Relaxed structures from a DFT study of interstitial H at the coincidence interface of Si-terminated CoSi2(111) with β-Si3N4(0001)

They can include metastable forms and reference structures, such as a clean host or a free molecule. Learned potentials proposed many of the starting structures, and made any amorphous part.

A slab (Co20HN32Si64), relaxed in r2SCAN with the first 26 atoms held:
117
Lattice="7.5171 0 0 -3.7586 6.51 0 0 0 38.84" pbc="T T F"
Si 0.153 2.648 15.513
N -0.004 4.341 15.516
Si -1.548 5.051 15.513
Si 1.383 5.323 15.513
N 2.367 0.247 15.559
N 6.115 1.93 15.559
N 2.783 4.335 15.559
N 0.917 2.176 16.954
N -2.339 4.626 16.954
N 1.41 6.22 16.954
Si 2.268 1.125 17.071
Si 5.404 1.406 17.071
N 3.755 2.171 17.07
Si 3.593 3.981 17.071
Si 0.194 2.171 18.574
Si -1.982 5.254 18.574
Si 1.775 5.597 18.574
Si 3.755 2.171 18.934
Co 1.993 0.845 19.334
Co 5.784 1.308 19.334
Co 3.487 4.359 19.334
Co -0.004 4.341 19.508
Si 7.513 0.001 20.088
Si 3.926 0.006 20.184
Si 1.795 3.105 20.184
Si 5.544 3.401 20.184
H 6.018 1.36 5.726
N 0.138 4.654 6.428
N 5.785 0.87 6.572
N 2.226 0.315 6.731
Si 1.167 3.242 6.682
N 2.563 4.367 6.875
Si 1.531 5.751 6.889
Si -1.33 5.26 6.985
N 3.732 2.203 8.132
Si 2.312 1.176 8.154
Si 5.24 1.401 8.18
N 1.02 2.339 8.185
Si 3.564 3.897 8.198
N -2.308 4.492 8.175
N 1.173 6.273 8.463
N 6.134 1.898 9.612
Si 0.161 2.644 9.644
N 2.244 0.244 9.663
N -0.044 4.332 9.73
N 2.807 4.388 9.705
Si -1.6 5.034 9.71
Si 1.355 5.314 9.801
Si 2.346 1.15 11.134
Si 5.328 1.482 11.124
N 0.962 2.169 11.126
N 3.746 2.153 11.121
Si 3.553 3.857 11.165
N -2.399 4.563 11.162
N 1.397 6.285 11.212
N 2.341 0.227 12.61
N 6.128 1.946 12.601
Si 0.185 2.642 12.596
N -0.005 4.346 12.624
N 2.76 4.332 12.633
Si -1.579 5.023 12.614
Si 1.377 5.358 12.647
Si 2.368 1.156 14.082
Si 5.325 1.488 14.081
N 0.966 2.15 14.063
N 3.753 2.164 14.096
Si 3.568 3.865 14.095
N -2.39 4.586 14.074
N 1.411 6.288 14.087
Si 1.885 1.033 21.672
Si 5.675 1.132 21.671
Si 3.699 4.364 21.671
Si -0.006 4.347 21.768
Co 3.807 0.013 22.446
Co 7.51 0.004 22.446
Co 1.854 3.208 22.443
Co 5.599 3.303 22.446
Si -0.038 2.17 23.227
Si 3.754 2.174 23.22
Si 1.892 5.4 23.227
Si -1.872 5.457 23.228
Si 3.761 0.009 24.757
Si 7.51 0.008 24.757
Si 1.868 3.254 24.756
Si 5.625 3.271 24.758
Co -0.015 2.178 25.517
Co 3.751 2.179 25.517
Co -1.883 5.442 25.517
Co 1.877 5.426 25.515
Si 1.869 1.1 26.286
Si 5.63 1.09 26.285
Si -0.007 4.351 26.288
Si 3.756 4.353 26.285
Si -0.009 2.193 27.82
Si 3.75 2.193 27.823
Si -1.886 5.449 27.821
Si 1.874 5.447 27.819
Co 1.871 1.107 28.587
Co 5.628 1.104 28.587
Co -0.007 4.36 28.587
Co 3.754 4.359 28.587
Si -0.007 0.017 29.376
Si 3.749 0.016 29.374
Si -1.885 3.27 29.375
Si 1.872 3.274 29.374
Si 1.871 1.115 30.889
Si 5.631 1.115 30.889
Si -0.007 4.37 30.89
Si 3.752 4.371 30.889
Co -0.007 0.03 31.665
Co 3.751 0.03 31.661
Co -1.886 3.285 31.662
Co 1.872 3.285 31.662
Si -0.007 2.197 32.32
Si 3.752 2.197 32.316
Si -1.887 5.453 32.318
Si 1.872 5.453 32.319

A slab (Co20N32Si64), relaxed in r2SCAN with the first 26 atoms held:
116
Lattice="7.5171 0 0 -3.7586 6.51 0 0 0 38.84" pbc="T T F"
Si 0.153 2.648 15.513
N -0.004 4.341 15.516
Si -1.548 5.051 15.513
Si 1.383 5.323 15.513
N 2.367 0.247 15.559
N 6.115 1.93 15.559
N 2.783 4.335 15.559
N 0.917 2.176 16.954
N -2.339 4.626 16.954
N 1.41 6.22 16.954
Si 2.268 1.125 17.071
Si 5.404 1.406 17.071
N 3.755 2.171 17.07
Si 3.593 3.981 17.071
Si 0.194 2.171 18.574
Si -1.982 5.254 18.574
Si 1.775 5.597 18.574
Si 3.755 2.171 18.934
Co 1.993 0.845 19.334
Co 5.784 1.308 19.334
Co 3.487 4.359 19.334
Co -0.004 4.341 19.508
Si 7.513 0.001 20.088
Si 3.926 0.006 20.184
Si 1.795 3.105 20.184
Si 5.544 3.401 20.184
N 0.102 4.641 6.366
N 5.944 0.995 6.574
N 2.224 0.34 6.717
N 2.546 4.392 6.922
Si 1.675 5.941 6.859
Si 1.098 3.501 7.037
Si -1.341 5.284 6.95
Si 2.37 1.17 8.146
Si 5.284 1.402 8.117
N 3.753 2.22 8.139
N 1.027 2.318 8.209
Si 3.604 3.903 8.222
N -2.296 4.524 8.169
N 1.1 6.277 8.448
N 6.133 1.881 9.617
N 2.252 0.253 9.665
Si 0.142 2.619 9.68
N -0.034 4.314 9.711
N 2.814 4.411 9.705
Si -1.588 5.044 9.704
Si 1.351 5.334 9.785
Si 2.356 1.152 11.138
Si 5.322 1.482 11.118
N 0.967 2.165 11.138
N 3.745 2.165 11.126
Si 3.557 3.869 11.166
N -2.389 4.568 11.156
N 1.38 6.286 11.21
N 2.346 0.227 12.612
N 6.127 1.942 12.6
Si 0.182 2.639 12.604
N -0.004 4.343 12.62
N 2.764 4.342 12.633
Si -1.576 5.024 12.613
Si 1.375 5.359 12.645
Si 2.37 1.156 14.084
Si 5.324 1.488 14.08
N 0.967 2.149 14.066
N 3.753 2.167 14.097
Si 3.569 3.867 14.094
N -2.389 4.586 14.072
N 1.407 6.288 14.087
Si 1.885 1.032 21.672
Si 5.675 1.131 21.671
Si 3.699 4.363 21.671
Si -0.006 4.346 21.768
Co 3.807 0.012 22.446
Co 7.51 0.003 22.446
Co 1.854 3.207 22.443
Co 5.599 3.302 22.446
Si -0.038 2.169 23.227
Si 3.754 2.172 23.22
Si 1.892 5.399 23.226
Si -1.871 5.456 23.227
Si 3.761 0.007 24.757
Si 7.51 0.006 24.757
Si 1.868 3.252 24.756
Si 5.625 3.269 24.758
Co -0.015 2.176 25.517
Co 3.751 2.177 25.517
Co -1.882 5.44 25.517
Co 1.877 5.424 25.515
Si 1.87 1.097 26.286
Si 5.63 1.088 26.285
Si -0.007 4.349 26.288
Si 3.756 4.35 26.285
Si -0.009 2.19 27.82
Si 3.751 2.19 27.823
Si -1.885 5.447 27.821
Si 1.874 5.444 27.819
Co 1.872 1.104 28.586
Co 5.628 1.101 28.586
Co -0.007 4.357 28.587
Co 3.755 4.356 28.586
Si -0.007 0.014 29.376
Si 3.75 0.013 29.374
Si -1.885 3.268 29.375
Si 1.873 3.27 29.374
Si 1.872 1.112 30.889
Si 5.632 1.112 30.889
Si -0.006 4.367 30.89
Si 3.752 4.367 30.889
Co -0.007 0.026 31.664
Co 3.751 0.026 31.661
Co -1.885 3.281 31.662
Co 1.873 3.281 31.661
Si -0.006 2.194 32.319
Si 3.753 2.194 32.316
Si -1.886 5.449 32.318
Si 1.872 5.45 32.319
